Calculated properties

[RPBE//rev-vdW-DF2] atomic Cl adsorbed on Si-terminated NbSi2(10-12) precovered with 5.2 I per nm², 1.53 nm² cell (remark: the same calculation in rev-vdW-DF2 missed its lab check on clean surfaces): binding energy to the surface (negative if bound) = -3.12 eV, ΔE_ads relative to the clean surface (positive = weaker adsorption) = 0.11 eV
[rev-vdW-DF2] α-cristobalite SiO2(101) with 4.9 single silanols per nm², band of the O-H stretch of hydrogen-bonded OH bonded to Si (one mode per cell) at the reacting site after the step O-H* + Hf(NEtMe)4 → O-Hf(NEtMe)3* + HNEtMe, 1.6 nm² cell (remark: not checked against measurements; the product may have lower forms): infrared intensity per cell for polarization perpendicular to the surface = 730 km/mol